- Ru(0001) surface with a 1/4 ML p(2×2) oxygen adlayer in hcp hollow sites, surface Ru atom (bonded to O and 9 Ru, and to 2 C of the adsorbate; 0.9 Å below the adsorbate-free surface's top heavy atom) beside the adsorbed product of the step Ru(dmbd)(CO)3 → C9H9O3Ru* + H* (Ru(dmbd)(CO)3 dissociates at a C-H bond of one of the diene's methyls; dmbd = 2,3-dimethylbutadiene), coverage 0.99 × 10¹⁴ cm⁻²: r2SCAN+rVV10 (remark: the product may have lower forms) bond length Ru-O 2.04 Å, shortest bond length Ru-Ru 2.64 Å, longest bond length Ru-Ru 2.83 Å, shortest bond length Ru-C (to the adsorbate) 2.22 Å, longest bond length Ru-C (to the adsorbate) 2.24 Å
- α-cristobalite SiO2(101) surface with 4.9 single silanols/nm², etch step (*O)3GeF + HF(g) + H2O(g) → (*O)2GeF2 + *OH + H2O(g) (HF breaking the Ge-O back bond, with H2O as the proton's relay; Ge in place of the reacting Si atom), computational cell spanning 1.63 nm² in the surface plane: HSE06-D3(BJ)//r2SCAN+rVV10 with a ωB97M-V cluster correction (remark: r2SCAN+rVV10 missed its lab check on barriers; a barrierless path may exist; a higher saddle may lie on the way; a lower path may exist; the saddle covers only a later part of the step) activation barrier (from the adsorbed state) 0.95 eV, transition-state energy (relative to the separated reactants) -0.31 eV